First-principles data

- amorphous Si52Al34La14 oxynitride with 10% N: r2SCAN+rVV10 (remark: a learned potential made the glass) average Al Born effective charge Z* 2.74 e, average La Born effective charge Z* 3.88 e, average N Born effective charge Z* -2.15 e, average O Born effective charge Z* -1.83 e, average Si Born effective charge Z* 3.19 e
- amorphous In0.5Hf0.24Zn0.14Sn0.12O1.61: r2SCAN+rVV10 (remark: a learned potential made the glass) average Hf Born effective charge Z* 4.83 e, average In Born effective charge Z* 3.34 e, average O Born effective charge Z* -2.25 e, average Sn Born effective charge Z* 4.04 e, average Zn Born effective charge Z* 2.14 e
- amorphous Se0.53As0.47: r2SCAN+rVV10 (remark: a learned potential made the glass) average As Born effective charge Z* 1.34 e, average Se Born effective charge Z* -1.19 e
- amorphous Hf68Lu32 oxynitride with 50% N: r2SCAN+rVV10 (remark: a learned potential made the glass) average Hf Born effective charge Z* 4.64 e, average Lu Born effective charge Z* 3.67 e, average N Born effective charge Z* -3.23 e, average O Born effective charge Z* -2.64 e
- amorphous Zn38Ge30W20Ga12 oxide: r2SCAN+rVV10 (remark: a learned potential made the glass) average Ga Born effective charge Z* 3.09 e, average Ge Born effective charge Z* 3.44 e, average O Born effective charge Z* -1.84 e, average W Born effective charge Z* 4.76 e, average Zn Born effective charge Z* 2.28 e
- amorphous As0.49S0.32Ge0.19: r2SCAN+rVV10 (remark: a learned potential made the glass) average As Born effective charge Z* 0.22 e, average Ge Born effective charge Z* 2.33 e, average S Born effective charge Z* -1.69 e
- amorphous silicon magnesium oxynitride (Si0.7Mg0.3O0.523N0.785): r2SCAN+rVV10 (remark: a learned potential made the glass) average Mg Born effective charge Z* 2.11 e, average N Born effective charge Z* -2.29 e, average O Born effective charge Z* -1.95 e, average Si Born effective charge Z* 3.12 e
- amorphous B0.6Si0.4O1.7: r2SCAN+rVV10 (remark: a learned potential made the glass) average B Born effective charge Z* 2.22 e, average O Born effective charge Z* -1.55 e, average Si Born effective charge Z* 3.25 e